## Na2ZnSn5 (No. 122)
r²SCAN results
formation energy: -0.17 eV atom⁻¹

## In2Ga2GeO5N2 (No. 186)
r²SCAN results
net magnetization: 0.00 μB per atom